Q: What does r2SCAN give for V5Cr4Zn in P4/mmm (remark: metallic, and in good metals electrons carry most of the heat)?
A: The bulk over shear modulus is 2.32, the longitudinal sound speed is 5.39 km/s, the transverse sound speed is 2.82 km/s, the mean sound speed is 3.16 km/s, the Debye temperature is 400 K and the minimum lattice thermal conductivity is 1.1 W/(m K).

Q: What does r2SCAN give for Ta2NbFe3 in P4/mmm (remark: metallic, and in good metals electrons carry most of the heat)?
A: The bulk over shear modulus is 2.63, the longitudinal sound speed is 5.00 km/s, the transverse sound speed is 2.51 km/s, the mean sound speed is 2.82 km/s, the Debye temperature is 345 K and the minimum lattice thermal conductivity is 0.94 W/(m K).